First-principles data

PBE0-D3(BJ) gives the gas-phase reaction TaCl3(NH2)2 → TaCl2(NH2)2 + Cl a Ta-Cl bond length to the leaving ligand in the reactant of 2.322 Å, a sum of Wiberg-Mayer bond orders to the leaving ligand of 0.93, a relaxed stretching force constant of the bond being broken of 209 N/m, a Bader charge of the leaving ligand in the reactant of -0.59 e and a De to unrelaxed fragments of 493 kJ mol⁻¹.
PBE0-D3(BJ) predicts that the gas-phase reaction TaCl4(OMe) → TaCl3(OMe) + Cl has a Ta-Cl bond length to the leaving ligand in the reactant of 2.334 Å, a sum of Wiberg-Mayer bond orders to the leaving ligand of 0.89, a relaxed stretching force constant of the bond being broken of 219 N/m, a Bader charge of the leaving ligand in the reactant of -0.59 e and a De to unrelaxed fragments of 482 kJ mol⁻¹.